Calculated properties

We ran r²SCAN+U on CuSiO3 (copper metasilicate) in Cmc2_1 (remark: the magnetic order is undecided) and found that its magnetic moment per atom is 0.00 Bohr magnetons per atom.
When FePb2Sb in C2/m is calculated with r²SCAN+rVV10 (remark: the magnetic order is undecided), the magnetic moment per atom is 0.69 Bohr magnetons per atom.
When Cu3NbO4 in P1 is calculated with r2SCAN meta-GGA, the magnetic moment per atom is 0.00 Bohr magnetons per atom.
We ran r²SCAN+rVV10 on La2TiAu4O2 in Pnma and found that its magnetic moment per atom is 0.00 Bohr magnetons per atom.
We ran r2SCAN meta-GGA on V3Mn3C4 in C2/m and found that its magnetic moment per atom is 0.00 Bohr magnetons per atom.
When SrZrO3 in R-3c is calculated with r2SCAN meta-GGA, the magnetic moment per atom is 0.00 Bohr magnetons per atom.
When Cr2ReO6 in P4_2/mnm is calculated with r²SCAN+U, the magnetic moment per atom is 0.78 Bohr magnetons per atom.
We ran r2SCAN meta-GGA on PtInSi2 in P-1 and found that its magnetic moment per atom is 0.00 Bohr magnetons per atom.
When V7O12 in R3c is calculated with r²SCAN+U, the magnetic moment per atom is 0.58 Bohr magnetons per atom.
When Y5AsP3 in R3m is calculated with HSE06 hybrid DFT, the magnetic moment per atom is 0.00 Bohr magnetons per atom.
We ran r2SCAN meta-GGA on Mg3Au in Pm-3n and found that its magnetic moment per atom is 0.00 Bohr magnetons per atom.
We ran r²SCAN+U on NbW3O8 in Fmmm (remark: the magnetic order is undecided) and found that its magnetic moment per atom is 0.08 Bohr magnetons per atom.
When HfPdGe in F-43m is calculated with r2SCAN meta-GGA, the magnetic moment per atom is 0.00 Bohr magnetons per atom.
When Pb3O2 in P2_1/m is calculated with r²SCAN+rVV10, the magnetic moment per atom is 0.00 Bohr magnetons per atom.
We ran r2SCAN meta-GGA on Ag2SiO3(O2) in P2_1 and found that its magnetic moment per atom is 0.00 Bohr magnetons per atom.
When SrGeO2 in P2_1 is calculated with r2SCAN meta-GGA, the magnetic moment per atom is 0.00 Bohr magnetons per atom.
When ZrV2O5 in P2_1/c is calculated with r²SCAN+U+rVV10, the magnetic moment per atom is 0.00 Bohr magnetons per atom.
When AlTiSe3 in P2_1/m is calculated with HSE06+D3 (remark: the magnetic order is undecided), the magnetic moment per atom is 0.20 Bohr magnetons per atom.
We ran r2SCAN meta-GGA on SrMo2O5 in Cm and found that its magnetic moment per atom is 0.00 Bohr magnetons per atom.
When NaHgBi in Pnma is calculated with r²SCAN+rVV10, the magnetic moment per atom is 0.00 Bohr magnetons per atom.
When BaCO3 (barium carbonate) in Cmcm is calculated with r2SCAN meta-GGA, the magnetic moment per atom is 0.00 Bohr magnetons per atom.
We ran r2SCAN meta-GGA on BiGaO3 in Pmc2_1 and found that its magnetic moment per atom is 0.00 Bohr magnetons per atom.
When Mo12Fe12C5 in F-43m is calculated with r2SCAN meta-GGA, the magnetic moment per atom is 1.06 Bohr magnetons per atom.
We ran r2SCAN meta-GGA on Ga2MoO6 in C2 and found that its magnetic moment per atom is 0.00 Bohr magnetons per atom.